First-principles data

Mg2CdWO6 (Imm2) by DFT-LDA => ΔHf -2.31 eV atom⁻¹
orthorhombic Fe3Co2Pt (Cmmm) by rSCAN (remark: doubtful: it includes the strain energy of another functional's geometry) => ΔHf -0.17 eV atom⁻¹
orthorhombic CdZn3S2Te2 (Cmm2) by SevenNet-0 (machine-learned potential) => ΔHf -0.57 eV atom⁻¹
orthorhombic Na2GeO3 (Cmc2_1) by DFT (PBEsol) => ΔHf -1.83 eV atom⁻¹
rhombohedral Sn2ZrHfO6 (R3m) by DFT (PBE) (remark: doubtful: it includes the strain energy of another functional's geometry) => ΔHf -2.52 eV atom⁻¹
GaSc3O6 (Cm) by DFT (PBE) => ΔHf -3.03 eV atom⁻¹
monoclinic Ga3As2Sb (Cm) by DFT (PBE) => ΔHf -0.26 eV atom⁻¹
cubic Ba2RuSnO6 (Fm-3m) by DFT (PBEsol) => ΔHf -2.07 eV atom⁻¹
tetragonal Ga2AsSb (P-4m2) by DFT (PBE) => ΔHf -0.23 eV atom⁻¹
ZrMo5N6 (C2/m) by AM05 => ΔHf -0.72 eV atom⁻¹
orthorhombic Ta2TiMoS8 (Pmm2) by r²SCAN+D3(BJ) => ΔHf -1.20 eV atom⁻¹
rhombohedral HgZnSeTe (R3m) by DFT (PBEsol) => ΔHf -0.29 eV atom⁻¹